DFT results

With HSE, we obtain for Cs2Y2SeS3 [P3m1] a calculated band gap of 2.74 eV.

Calculations on Rb2LiSbCl6 [Fm-3m] with HSE yield a calculated band gap of 3.72 eV.

Calculations on Ta5NbIr2 [P-4m2] with r²SCAN yield a calculated band gap of 0.00 eV.

Calculations on NaPdUS3 [Cmcm] with HSE yield a calculated band gap of 1.16 eV.

With HSE, we obtain for Bi4Te3Se3 [Cm] a calculated band gap of 0.66 eV.

Calculations on SrRu2Sn3 [Cmcm] with r²SCAN yield a calculated band gap of 0.00 eV.

With HSE, we obtain for Ra2GdAg5S6 [C2/m] a calculated band gap of 2.30 eV.

Calculations on BaSi(AsO4)2 [C2/m] with HSE yield a calculated band gap of 5.63 eV.

With GW (G₀W₀@r²SCAN), we obtain for CdSiAsP [I212121] a calculated band gap of 1.97 eV.

With HSE, we obtain for ThScCBi [P4/nmm] a calculated band gap of 0.00 eV.

Calculations on Mg14FeVO16 [P4/mmm] with HSE yield a calculated band gap of 3.06 eV.

With HSE, we obtain for Sr2CaBi2 [P-3m1] a calculated band gap of 0.52 eV.

With HSE, we obtain for LaAu2AlSn [P4/nmm] a calculated band gap of 0.00 eV.

With GW (G₀W₀@r²SCAN), we obtain for SiTe2 [I-42d] a calculated band gap of 1.90 eV.

Calculations on CsLiLa2O4 [Cmcm] with HSE yield a calculated band gap of 4.57 eV.

Calculations on Tl3UNp2S6 [C2/m] with HSE yield a calculated band gap of 1.08 eV.

Calculations on Ba2SiSe5 [Cm] with HSE yield a calculated band gap of 1.75 eV.

Calculations on Cs2TlAsBr6 [Fm-3m] with HSE yield a calculated band gap of 1.28 eV.

With r²SCAN+U, we obtain for Ce3PuO8 [R-3m] a calculated band gap of 1.46 eV.

With HSE, we obtain for Ca2PN3 [Cmce] a calculated band gap of 3.90 eV.

Calculations on Ca3Ag4Zn2 [C2/m] with r²SCAN yield a calculated band gap of 0.00 eV.

Calculations on YF3 [Pm-3m] with HSE yield a calculated band gap of 9.26 eV.

With HSE, we obtain for C14H10O6S [P21/m] a calculated band gap of 3.87 eV.

Calculations on K4Ni3O6 [P1] with HSE yield a calculated band gap of 2.10 eV.

With HSE, we obtain for Ac2SbH3 [C2/m] a calculated band gap of 1.41 eV.

With HSE, we obtain for Pt2Te3S [C2/m] a calculated band gap of 0.00 eV.

With r²SCAN, we obtain for Nb2Au [P4/nmm] a calculated band gap of 0.00 eV.

With HSE, we obtain for La2PdO4 [P4/ncc] a calculated band gap of 3.26 eV.

With HSE, we obtain for Li4ZnFeO6 [C2] a calculated band gap of 1.12 eV.

With HSE, we obtain for Al2O3 [P21/c] a calculated band gap of 6.37 eV. Measurements on Al2O3 (α (corundum), R-3c) find a band gap of 9.0 eV (approximate value).

With HSE, we obtain for Ca3MgFe2(CO3)6 [P-1] a calculated band gap of 4.00 eV.

With r²SCAN+rVV10, we obtain for C12H11N5O [P21] a calculated band gap of 2.65 eV.